Simulation summary

Calculations on polar o-ZrO2 with 6.25% of the cations replaced by Bi and 1.56% of the O sites left vacant as compensation (0 GPa, Zr30Bi2O63 quasirandom supercell, single configuration) with r2SCAN+rVV10 yield an average Bader charge of Bi of 1.99 e, an average Bader charge of Zr of 2.69 e and an average Bader charge of O of -1.34 e.
With r2SCAN+rVV10, we obtain for polar orthorhombic (Pca21) Hf0.5Zr0.5O2 with Bi on 18.8% of the cation sites and compensating vacancies on 4.69% of the O sites (stress-free, one quasi-random Hf13Zr13Bi6O61 cell) an average Bader charge of Bi of 1.99 e, an average Bader charge of Hf of 2.73 e, an average Bader charge of Zr of 2.68 e and an average Bader charge of O of -1.35 e.
Calculations on non-polar orthorhombic (Pbcn) HfO2 with Bi on 12.5% of the cation sites and compensating vacancies on 3.12% of the O sites (stress-free, one quasi-random Hf28Bi4O62 cell) with r2SCAN+rVV10 yield an average Bader charge of Bi of 1.97 e, an average Bader charge of Hf of 2.73 e and an average Bader charge of O of -1.36 e.
With r2SCAN+rVV10, we obtain for ZrO2 + 12.5 at.% Bi (cation basis), orthorhombic Pbca, antipolar, with 3.12% of O sites empty to balance the dopant charge (0 GPa, Zr28Bi4O62 quasirandom supercell, single configuration) an average Bader charge of Bi of 1.98 e, an average Bader charge of Zr of 2.68 e and an average Bader charge of O of -1.34 e.
With r2SCAN+rVV10, we obtain for tetragonal (P42/nmc) Hf0.5Zr0.5O2 with Bi on 12.5% of the cation sites and compensating vacancies on 3.12% of the O sites (stress-free, one quasi-random Hf14Zr14Bi4O62 cell) (remark: the tetragonal cell is distorted, and is tetragonal only on average) an average Bader charge of Bi of 1.97 e, an average Bader charge of Hf of 2.73 e, an average Bader charge of Zr of 2.69 e and an average Bader charge of O of -1.35 e.